Simulation summary

rhombohedral B2PSb (No. 160) was studied in DFT (PBEsol), where its theoretical energy band gap equals 0.29 eV.
Within PET-OMat-S (machine-learned potential), rhombohedral Ge5STe4 (No. 160) is found to have a heat of formation of -0.03 eV/atom.
orthorhombic W2AuPd3 (No. 25) (+1.6% uniaxial strain along [001]) was studied in MS-PBEl, where its average volume per atom equals 15.2 Å³ per atom.
Within PET-OMAD-S (machine-learned potential), YIrZn (Cmcm) is found to have a shear modulus (VRH average) of 46.70 GPa, a Hill-averaged Young's modulus of 124.0 GPa, a Poisson's ratio (Voigt–Reuss–Hill average) of 0.328, a polycrystalline P-wave velocity of 4.183 km/s, a v_t (polycrystal) of 2.116 km/s and a Debye temperature from elastic constants of 267.6 K.
tetragonal Ga2BAs3 (No. 119) (-1.5% biaxial strain in the (001) plane) was studied in hybrid DFT (HSE06), where its theoretical smallest direct gap equals 1.385 eV.
hexagonal LiBa2AgAs2 (No. 187) was studied in revM06, where its theoretical smallest direct gap equals 2.440 eV.
tetragonal SrHg2Mg2 (No. 139) was studied in MACE-MPA-0 (machine-learned potential), where its bulk modulus B equals 32 GPa.
MAX-phase Mo2GaC (+2% biaxial strain in the (0001) plane, other dimensions held) was studied in hybrid DFT (HSE06), where its theoretical energy band gap equals 0.00 eV. Measurements on unstrained Mo2GaC (MAX phase, P63/mmc) find a band gap of 0 eV (a metal, no gap).